Task: estimate the SevenNet-0 (machine-learned potential) result for rhombohedral ordered Hg0.6Mg0.4Se (R3m, no. 160).
Answer: C44 10.51 GPa, VRH Poisson's ratio 0.369, longitudinal wave velocity of the polycrystalline aggregate 3.204 km s⁻¹, S-wave velocity of the polycrystalline material 1.457 km s⁻¹ and Debye temperature (elastic) 158.7 K